{"formula": "Mg7Sc7PSe13", "sg": "R3", "xc": "DFT-PBEsol", "D(E) averaged from about 0.4 eV below to about 0.4 eV above E_F [states/eV per atom]": 0.501}
{"formula": "Mo2S7TeTi2", "sg": "P3m1, no. 156", "case": "In-for-Ti substitution (InTi) (3-fold site), 1 in every 8 substituted", "xc": "HSE06+D3(BJ)", "D(E) averaged from about 0.4 eV below to about 0.4 eV above E_F [states/eV per atom]": 0.175, "spin polarization near E_F [%]": 10.42, "net spin magnetic moment per cell [μ_B]": 1.461, "largest atomic spin magnetic moment [μ_B]": 0.316}
{"formula": "Ag2Au6Ge", "sg": "Cmmm, no. 65", "case": "neutral Au antisite on the Ag site (AuAg), calculated in a cell of 27 atoms", "xc": "TM", "remark": "doubtful: the cells may differ in a second way, such as a distortion that only some of them made, so their differences needn't come from the stated change", "D(E) averaged from about 0.4 eV below to about 0.4 eV above E_F [states/eV per atom]": 0.302}
{"formula": "CaPt8Y3", "sg": "P3m1, no. 156", "case": "Ir-for-Pt substitution (IrPt) (site 2 of 4), 1 in every 24 substituted", "xc": "DFT-PBEsol", "D(E) averaged from about 0.4 eV below to about 0.4 eV above E_F [states/eV per atom]": 0.636}
{"formula": "Cu2Ta3", "sg": "I4/mmm, no. 139", "xc": "DFT (LDA)", "D(E) averaged from about 0.4 eV below to about 0.4 eV above E_F [states/eV per atom]": 0.578}
{"formula": "ScCoAl5", "sg": "P4/mmm", "xc": "DFT-PBEsol", "D(E) averaged from about 0.4 eV below to about 0.4 eV above E_F [states/eV per atom]": 0.335}
{"formula": "NiPd3Pt4", "sg": "C2/m, no. 12", "xc": "DFT-PBEsol", "D(E) averaged from about 0.4 eV below to about 0.4 eV above E_F [states/eV per atom]": 1.533, "spin polarization near E_F [%]": -15.93, "largest atomic spin magnetic moment [μ_B]": 0.739}
{"formula": "Al2C2Ti3V", "sg": "P-3m1, no. 164", "case": "P-for-C substitution (P(C)) (site 3 of 3), with 8.33% phosphorus", "xc": "DFT (LDA)", "D(E) averaged from about 0.4 eV below to about 0.4 eV above E_F [states/eV per atom]": 0.495}
{"formula": "In3La2MgZn4", "sg": "C222, no. 21", "case": "Pb-for-In substitution (PbIn) (4-fold site), 1 in every 9 substituted", "xc": "DFT-PBEsol", "D(E) averaged from about 0.4 eV below to about 0.4 eV above E_F [states/eV per atom]": 0.371}
{"formula": "HfMoSb", "sg": "I4/mmm, no. 139", "case": "Re-for-Mo substitution (ReMo), with 10% rhenium", "xc": "OFR2", "D(E) averaged from about 0.4 eV below to about 0.4 eV above E_F [states/eV per atom]": 0.389}
{"formula": "In2Mg6Zn", "sg": "P-62m, no. 189", "xc": "optB86b-vdW", "D(E) averaged from about 0.4 eV below to about 0.4 eV above E_F [states/eV per atom]": 0.397}
{"formula": "NbW2MoCo8", "sg": "P-4m2", "case": "neutral Co vacancy (site 2 of 2), 24-atom cell", "xc": "DFT-PBEsol", "D(E) averaged from about 0.4 eV below to about 0.4 eV above E_F [states/eV per atom]": 1.491, "spin polarization near E_F [%]": -0.48, "net spin magnetic moment per cell [μ_B]": 0.190, "largest atomic spin magnetic moment [μ_B]": 0.280}
{"formula": "Ti2GaC", "sg": "R-3m", "xc": "r²SCAN+SOC", "D(E) averaged from about 0.4 eV below to about 0.4 eV above E_F [states/eV per atom]": 0.361}
{"formula": "Bi3Sr5", "sg": "P63/mcm, no. 193", "case": "Ge-for-Bi substitution (GeBi), 1 in every 12 substituted", "xc": "SG4", "D(E) averaged from about 0.4 eV below to about 0.4 eV above E_F [states/eV per atom]": 0.320}
{"formula": "PtRh2V", "sg": "Ama2, no. 40", "case": "neutral Rh vacancy (Vac(Rh)) (next to 2 Pt, 6 Rh and 4 V), calculated in a cell of 32 atoms", "xc": "DFT-HSE06", "D(E) averaged from about 0.4 eV below to about 0.4 eV above E_F [states/eV per atom]": 0.542}
{"formula": "Heusler Co2GaMn", "sg": "Fm-3m, no. 225", "xc": "N12", "D(E) averaged from about 0.4 eV below to about 0.4 eV above E_F [states/eV per atom]": 0.675, "spin polarization near E_F [%]": 62.36, "largest atomic spin magnetic moment [μ_B]": 2.605, "experiment": "ordered moment = 3 μB (L21, for Mn)"}